According to PBEsol+SOC, gadolinium oxytelluride in I4/mmm has a largest spin moment on one atom of 6.730 μB and a largest orbital moment on one atom, in size of 0.027 μB.
According to r²SCAN, PtFeGe2O6 in Cmmm has a largest spin moment on one atom of 3.640 μB.
At the HSE level, HfZrMoO6 in Cm shows a largest spin moment on one atom of 1.797 μB.
In experiments on unstrained CsVCl3 (CsNiCl3 type, P63/mmc), the ordered moment is 1.9 μB (single crystal, for V, extrapolated to 0 K). According to r²SCAN, CsVCl3 in P63/mmc (+1.5% biaxial strain in the (0001) plane) (remark: doubtful: the run may have ended in a false, metastable or unconverged electronic or spin state) has a largest spin moment on one atom of 2.003 μB, an energy relative to the unstrained cell of 1.012 meV/atom and a mean in-plane stress, positive in tension of 0.535 GPa.
According to vdW-DF-cx, CsK2RhO2 in I4/mmm (+1% equibiaxial strain in (001)) has a largest spin moment on one atom of 1.268 μB.
According to GGA-PBEsol, BaFeSbO6 in P312 (ferromagnetic configuration) has a largest spin moment on one atom of 2.264 μB.
According to WC, Sr2LuFeO6 in Fm-3m (+2% equibiaxial strain in (001)) (remark: not the ground state) has a largest spin moment on one atom of 2.388 μB.
According to HISS, CsPrS2 in R-3m has a largest spin moment on one atom of 2.032 μB.
According to mBEEF, Co2PdSiO4 in Fmm2 (+1.5% equibiaxial strain in (001)) has a largest spin moment on one atom of 2.527 μB, an energy relative to the unstrained cell of 1.881 meV/atom and a mean in-plane stress, positive in tension of 2.193 GPa.
According to HSE06+D3(BJ), FeSCl7 in P1 has a largest spin moment on one atom of 3.998 μB.
According to GGA-PBEsol, hexagonal Gd2O3 in P-3m1 (+1.5% biaxial strain in the (10-10) plane, other dimensions held) has a largest spin moment on one atom of 6.780 μB, an energy relative to the unstrained cell of 5.219 meV/atom and a mean in-plane stress, positive in tension of 4.311 GPa.
At the GGA-PBEsol level, Rb2LiCrI6 in P-3m1 (-0.75% biaxial strain in the (0001) plane) shows a largest spin moment on one atom of 2.967 μB, a magnetocrystalline anisotropy (positive for an easy axis) of 0.009 meV/atom, a magnetocrystalline anisotropy per volume (positive for an easy axis) of 0.038 MJ/m³, an orbital moment of the most magnetic element of 0.081 μB, an energy relative to the unstrained cell of 0.483 meV/atom and a mean in-plane stress, positive in tension of -0.261 GPa.